Computed values

Within harmonic transition-state theory on RPBE//rev-vdW-DF2, the conversion of MoO(NH)Cl$_{2}$* and H* to MoO(NH)Cl* and HCl* on the mixed Mo–N termination of β-Mo$_{2}$N(001) (remark: the program warned about an electronic state; only an estimate, as no saddle converged) is found to have a log10 of the forward rate constant in s⁻¹ at 200 °C, per site at unit coverages of -10.1, a log10 of the forward rate constant in s⁻¹ at 300 °C, per site at unit coverages of -5.8, a log10 of the forward rate constant in s⁻¹ at 400 °C, per site at unit coverages of -2.9 and a common logarithm of the rate constant of the back reaction in s⁻¹ per site, at 300 °C and unit coverages of 11.0.

Within harmonic transition-state theory on optB88-vdW//rev-vdW-DF2, *Ru(C$_{2}$H$_{5}$)Cl$_{3}$ → *Ru(C$_{2}$H$_{4}$)Cl$_{3}$ + *H over Ru(0001) (remark: the same calculation in rev-vdW-DF2 missed its lab check on barriers) is found to have a log₁₀ of the forward rate constant k$_{f}$ (s⁻¹) at 200 °C of 7.1, a log₁₀ of the forward rate constant k$_{f}$ (s⁻¹) at 300 °C of 8.1, a log₁₀ of the forward rate constant k$_{f}$ (s⁻¹) at 400 °C of 8.8 and a common logarithm of the rate constant of the back reaction in s⁻¹ per site, at 300 °C and unit coverages of 4.3.

the reaction NH2* → NH* + H* on Co(0001) was studied in harmonic transition-state theory on optB88-vdW//rev-vdW-DF2 (remark: the same calculation in rev-vdW-DF2 missed its lab check on barriers), where its log₁₀ of the forward rate constant k$_{f}$ (s⁻¹) at 200 °C equals 6.6, its log₁₀ of the forward rate constant k$_{f}$ (s⁻¹) at 300 °C equals 7.7, its log₁₀ of the forward rate constant k$_{f}$ (s⁻¹) at 400 °C equals 8.5 and its common logarithm of the rate constant of the back reaction in s⁻¹ per site, at 300 °C and unit coverages equals 3.5.

the elementary step CoH(PF$_{3}$)* → Co(PF$_{3}$)* + H* at the Al/Co-terminated (110) surface of CoAl was studied in harmonic transition-state theory on RPBE//rev-vdW-DF2 (remark: a ligand is bound by another atom than usual; the program warned about an electronic state), where its log₁₀ of the forward rate constant k$_{f}$ (s⁻¹) at 200 °C equals 13.0, its log₁₀ of the forward rate constant k$_{f}$ (s⁻¹) at 300 °C equals 13.1 and its log₁₀ of the forward rate constant k$_{f}$ (s⁻¹) at 400 °C equals 13.1.

Within harmonic transition-state theory on r²SCAN+rVV10//rev-vdW-DF2, the surface reaction SiH$_{4}$_ads + I_ads → SiH$_{3}$_ads + HI_ads on Si-terminated Mo$_{3}$Si(110) (remark: the same calculation in rev-vdW-DF2 missed its lab check on barriers) is found to have a log10 of the forward rate constant in s⁻¹ at 200 °C, per site at unit coverages of -3.9, a log10 of the forward rate constant in s⁻¹ at 300 °C, per site at unit coverages of -0.7, a log10 of the forward rate constant in s⁻¹ at 400 °C, per site at unit coverages of 1.6 and a common logarithm of the rate constant of the back reaction in s⁻¹ per site, at 300 °C and unit coverages of 7.8.

*CH$_{2}$CHCH(CH$_{2}$)O → *CH$_{2}$CHCHCH$_{2}$ + *O over Ir(111) was studied in harmonic transition-state theory on RPBE//rev-vdW-DF2, where its log₁₀ of the forward rate constant k$_{f}$ (s⁻¹) at 200 °C equals 1.8, its log₁₀ of the forward rate constant k$_{f}$ (s⁻¹) at 300 °C equals 3.8, its log₁₀ of the forward rate constant k$_{f}$ (s⁻¹) at 400 °C equals 5.2 and its common logarithm of the rate constant of the back reaction in s⁻¹ per site, at 300 °C and unit coverages equals -0.1.

the reaction CH2CH* → CH2C* + H* on W(110) was studied in harmonic transition-state theory on optB88-vdW//rev-vdW-DF2 (remark: the same calculation in rev-vdW-DF2 missed its lab check on barriers), where its log₁₀ of the forward rate constant k$_{f}$ (s⁻¹) at 200 °C equals 7.1, its log₁₀ of the forward rate constant k$_{f}$ (s⁻¹) at 300 °C equals 8.3, its log₁₀ of the forward rate constant k$_{f}$ (s⁻¹) at 400 °C equals 9.1 and its common logarithm of the rate constant of the back reaction in s⁻¹ per site, at 300 °C and unit coverages equals 5.8.

*CF$_{3}$C(O)CC(O)CF(O)O → *CF$_{3}$C(O)CC(O)CFO + *O over Cu(111) was studied in harmonic transition-state theory on rev-vdW-DF2 (remark: this method missed its lab check on barriers), where its log₁₀ of the forward rate constant k$_{f}$ (s⁻¹) at 200 °C equals 9.4, its log₁₀ of the forward rate constant k$_{f}$ (s⁻¹) at 300 °C equals 10.1, its log₁₀ of the forward rate constant k$_{f}$ (s⁻¹) at 400 °C equals 10.6 and its common logarithm of the rate constant of the back reaction in s⁻¹ per site, at 300 °C and unit coverages equals 6.8.

CHCHCHC* -> CCHCHC* + H* on γ-TiAl(110) with Al termination was studied in harmonic transition-state theory on RPBE//rev-vdW-DF2, where its log₁₀ of the forward rate constant k$_{f}$ (s⁻¹) at 200 °C equals 7.5, its log₁₀ of the forward rate constant k$_{f}$ (s⁻¹) at 300 °C equals 8.6, its log₁₀ of the forward rate constant k$_{f}$ (s⁻¹) at 400 °C equals 9.3 and its common logarithm of the rate constant of the back reaction in s⁻¹ per site, at 300 °C and unit coverages equals 5.5.

the reaction Si2H6* → 2 SiH3* on Si-terminated C54-TiSi2(111) was studied in harmonic transition-state theory on RPBE//rev-vdW-DF2 (remark: no saddle, as the path falls straight to the products; the reactant is unbound in this method, so this means little), where its log₁₀ of the forward rate constant k$_{f}$ (s⁻¹) at 200 °C equals 4.9, its log₁₀ of the forward rate constant k$_{f}$ (s⁻¹) at 300 °C equals 6.0 and its log₁₀ of the forward rate constant k$_{f}$ (s⁻¹) at 400 °C equals 6.7.

Within harmonic transition-state theory on RPBE//rev-vdW-DF2, the reaction SiCl3N(C(CH3)(NCH3))(CH3)* → SiCl2N(C(CH3)(NCH3))(CH3)* + Cl* on Ni/Si-terminated NiSi(111) (remark: a lower, chelated state may have been missed; the reactant is unbound in this method, so this means little) is found to have a log₁₀ of the forward rate constant k$_{f}$ (s⁻¹) at 200 °C of 6.0, a log₁₀ of the forward rate constant k$_{f}$ (s⁻¹) at 300 °C of 7.3 and a log₁₀ of the forward rate constant k$_{f}$ (s⁻¹) at 400 °C of 8.2.

the conversion of adsorbed Al(CH$_{3}$)$_{2}$BrCl and adsorbed ScBr$_{2}$ into adsorbed Al(CH$_{3}$)BrCl and adsorbed Sc(CH$_{3}$)Br$_{2}$ on Al/Sc-terminated Al$_{3}$Sc(111) was studied in harmonic transition-state theory on rev-vdW-DF2 (remark: this method missed its lab check on barriers; the saddle is only one stage's, and another may be higher; DFT didn't follow the whole path), where its log10 of the forward rate constant in s⁻¹ at 200 °C, per site at unit coverages equals 2.4, its log10 of the forward rate constant in s⁻¹ at 300 °C, per site at unit coverages equals 4.2, its log10 of the forward rate constant in s⁻¹ at 400 °C, per site at unit coverages equals 5.5 and its common logarithm of the rate constant of the back reaction in s⁻¹ per site, at 300 °C and unit coverages equals 0.2.